Simulation summary

Compound; Space group; System; Theory; Remark; Result
wurtzite BeO; P6_3mc, no. 186; In substituting for Be; DD-RSH-CAM; "a charge may not be stable; this method missed its lab check on levels"; "zero phonon line (hole capture at charge 0) 7.96 eV; relaxation energy (hole capture at charge 0) 1.36 eV; mean phonon energy (hole capture at charge 0) 100 meV; lower bound on the Huang Rhys factor (hole capture at charge 0) 13.5; classical barrier to nonradiative capture (hole capture at charge 0) 8.03 eV; emission peak if radiative (hole capture at charge 0) 6.60 eV"
H + La system (two neutral atoms in free space); -; head-on approach along the lowest potential curve found, at the stated c.m. energy; scalar-relativistic r2SCAN; "not checked against measurements; r2SCAN's free La atom has a configuration that isn't the lowest in CCSD(T)"; "distance of closest approach (at 1 eV) 1.358 Å; distance of closest approach (at 3 eV) 1.254 Å; distance of closest approach (at 10 eV) 1.051 Å; distance of closest approach (at 30 eV) 0.825 Å; distance of closest approach (at 100 eV) 0.574 Å"
bare Mo(110); -; intact adsorbed SiH2Cl2, coverage 0.89 per nm²; r2SCAN on r2SCAN+rVV10 geometries; at best metastable, as a reacted form is lower; work function with the adsorbate 4.84 eV
asymmetric 40° grain boundary (8 -5 2)/(1 -3 1) in L10 TiAl; -; -; r2SCAN; "without spin, though a magnetic state lies lower; its electronic or magnetic state is unsure"; "excess volume per area 0.32 Å; shortest Al-Al distance 2.50 Å; shortest Al-Ti distance 2.62 Å; shortest Ti-Ti distance 2.66 Å"
gas-phase electron-impact dissociative ionization ZrOCl + e⁻ → O⁺ + ZrCl + 2e⁻; -; -; r2SCAN-D4//ωB97X-D3(BJ); "not checked against measurements; a ground state's spin is unsure"; thermochemical threshold energy at 0 K 21.51 eV
B substituting for Si at the Σ9 (221)[1-10] symmetric tilt grain boundary in fluorite CoSi2; -; solute swapped for a Si atom 0.2 Å from the plane of the boundary, one per 1.27 nm² of boundary area; r2SCAN; not checked against measurements; segregation energy from a substitutional site in bulk CoSi2 (negative if bound) -1.03 eV
gaseous MoO2ClBr; -; name: bromochlorodioxomolybdenum; ωB97X-D3(BJ); -; O-Mo-O angle 107 degrees
a-InGaZnO (In:Ga:Zn = 3:1:2); -; O atom (bonded to 2 In and 1 Ga at 1.82 to 2.18 Å), defect-free quenched configuration #5; LAK on r2SCAN geometries; "such values missed their lab check; a learned potential made the glass"; quadrupole coupling C_Q of ¹⁷O 4.78 MHz
beta1-Mg3In; -; r²SCAN geometry; r2SCAN; -; "ballistic conductance per area (across the (0001) plane) 0.584 ×10¹⁵ S/m²; ballistic conductance per area (across the (10-10) plane) 0.573 ×10¹⁵ S/m²; ballistic conductance per area (across the (11-20) plane) 0.577 ×10¹⁵ S/m²; ballistic conductance per area (across the (10-11) plane) 0.577 ×10¹⁵ S/m²"
a 2-atom Ru cluster on chlorinated monoclinic HfO2(-111), with 2.3 terminal Cl and 6.9 bridging Cl per nm²; -; lowest form found, including any reaction with the surface; HSE06+D3(BJ)//r2SCAN+rVV10; "the same calculation in r2SCAN+rVV10 missed its lab check; may include a change of the surface itself; it reacts with the surface, and a lower structure may well be missing"; "binding energy per atom against isolated adatoms (positive if bound) 0.02 eV; binding energy per atom against free atoms (positive if bound) 3.33 eV"
otherwise H-saturated 4H-SiC(0001); -; reaction NH3(g) → NH2* + H* (dissociative adsorption) at two neighbouring top atoms (bare Si and bare Si), 0.98 nm² surface cell; r2SCAN+rVV10; -; zero-point correction to the activation barrier (from the adsorbed state) -0.13 eV
CH2NH adsorbed on Si-terminated hexagonal MoSi2(10-11); -; -; optB88-vdW//rev-vdW-DF2; the same calculation in rev-vdW-DF2 missed its lab check on binding energies; "harmonic free energy of adsorption at 10 Pa (200 °C) -0.71 eV; harmonic free energy of adsorption at 10 Pa (300 °C) -0.43 eV; harmonic free energy of adsorption at 10 Pa (400 °C) -0.15 eV"
the gas-phase abstraction VCl4 + H → VCl3 + HCl; -; -; ωB97X-D3(BJ); -; "reaction entropy at 298 K and 1 bar 46.8 J/(mol K); zero-point contribution to the reaction enthalpy 12.3 kJ/mol"
8-cation-layer free-standing (100) slab of NaCl-type MgO (Fm-3m); -; lateral cell dimensions optimized, as-cut areas used, no adsorbates; r2SCAN+rVV10; "not checked against measurements; the k-mesh can miss a band edge"; "ionisation energy (mean of both faces) 5.47 eV; electron affinity (mean of both faces) 1.16 eV; theoretical band gap (counting any surface states) 4.3 eV"
AlN; -; O-O pair (O_N–O_N), ground-state configuration in each charge state; HSE06; "the pair may not be bound; not checked against measurements"; "lowest principal value of the elastic dipole (positive if it expands the crystal) (charge +2, Fermi level at the valence band top) -7.9 eV; middle principal value of the elastic dipole (positive if it expands the crystal) (charge +2, Fermi level at the valence band top) -7.3 eV; highest principal value of the elastic dipole (positive if it expands the crystal) (charge +2, Fermi level at the valence band top) 9.0 eV"
monoclinic ZrO2; -; N substituting for O, ground-state configuration in each charge state; HSE06; "the supercell may bias an open shell's anisotropy; not checked against measurements"; "slope of the formation energy with tensile biaxial strain in the (001) plane (charge +2, Fermi level at the valence band top) -2 meV/%; slope of the formation energy with tensile strain under uniaxial stress along [100] (charge +2, Fermi level at the valence band top) 14 meV/%"